Calculated properties

B2FeRhRu4Ti2 (space group P2/m, #10) / r2SCAN / volume per atom 12.4 Å³ per atom